At the r2SCAN level, Ta9NbO25 (space group I-4, no. 82) shows a formation energy of -3.07 eV/atom.

At the r²SCAN+rVV10 level, SnClF (space group Pnma, no. 62) shows a formation energy of -1.85 eV/atom.